orthorhombic HfO2(100) on amorphous Al2O3, Al atom (bonded to 5 O at 1.80 to 1.90 Å; 4.0 Å into the amorphous Al2O3 from the interface) in a stack / HSE06 (remark: one small model of the interface) / aluminum partial atomic charge (IAO scheme, ground state): 1.32 e
Al2O3/cation-terminated In0.5Ga0.5As(001), Al atom (bonded to 5 O at 1.79 to 1.96 Å; 1.8 Å into the amorphous Al2O3 from the interface) in a stack / HSE06 (remark: one small model of the interface; the alloy is an ordered stand-in) / aluminum partial atomic charge (IAO scheme, ground state): 1.31 e
Al2O3 on In-terminated InAs(001), Al atom (bonded to 5 O at 1.78 to 1.98 Å; 6.2 Å into the amorphous Al2O3 from the interface) in a stack / HSE06 (remark: one small model of the interface) / aluminum partial atomic charge (IAO scheme, ground state): 1.31 e